DFT results

Crystal, Symmetry, System, Theory, Result
Cs2ThI6, Fm-3m, "(111) surface, 13.7 Å film", DFT-r2SCAN, E_vac − E_CBM 2.6 eV
V8Co, I4/mmm, "(110) face, 18.5 Å slab", DFT-PBEsol, density of states N(E) averaged over approximately E_F ± 0.2 eV 1.155 states/eV per atom
BaHBr2, Pm, -, PET-OMAD-S+D3(BJ) (machine-learned potential), atomic volume 28 A^3/atom
Sc12FeAl3, P4/mmm, -, DFT-r2SCAN, a-axis length 4.435 Å; c-axis length 17.58 Å
PdNiZn5, P4/mmm, "neutral Ni-on-Zn antisite (14-fold site), 28-atom cell", DFT-PBEsol, density of states N(E) averaged over approximately E_F ± 0.4 eV 0.384 states/eV per atom
alpha-Ta5Si3, -, "substitutional Sn on the Ta site (11-fold site), x_Sn = 10%", DFT-PBEsol, density of states N(E) averaged over approximately E_F ± 0.4 eV 0.394 states/eV per atom
Zr6RuS, P-1, -, DFT-r2SCAN, ΔE_f -0.5 eV atom⁻¹
W2MoN3, P-6m2, "(11-20) face, 7.1 Å slab", r2SCAN+rVV10, work function 4.6 eV